1. Pb₆SSe₃Te₂ (#12): HSE06 calculated bandgap energy 0.83 eV
2. AlScIn2N4 (R-3m): PET-OMat-S+D3(BJ) (machine-learned potential) c44 101.0 GPa, Voigt-Reuss-Hill Poisson ratio ν_VRH 0.256, polycrystalline longitudinal elastic wave velocity v_l 7.193 km/s, S-wave velocity of the polycrystalline material 4.119 km/s, elastic-constant Debye temperature T_D 608.6 K